First-principles data

Formula	Symmetry	Theory	CBM effective mass [m0]
monoclinic HfPt2Se6	C2/m, #12	OFR2	0.62